Computed values

## rock-salt InN
r²SCAN results
remark: doubtful: it includes the strain energy of another functional's geometry
total energy per atom referenced to the wurtzite (B4) structure: 172.5 meV atom⁻¹

## AlN (Pa-3, #205)
revPBE+D3(BJ) results
remark: doubtful: it includes the strain energy of another functional's geometry
total energy per atom referenced to the wurtzite (B4) structure: 403.4 meV atom⁻¹

## GaN (P63/mmc, #194)
PBE+D3(BJ) results
total energy per atom referenced to the wurtzite (B4) structure: 481.3 meV atom⁻¹

## BN (P63/mmc)
MACE-MPA-0 (machine-learned potential) results
total energy per atom referenced to the wurtzite (B4) structure: 1610 meV atom⁻¹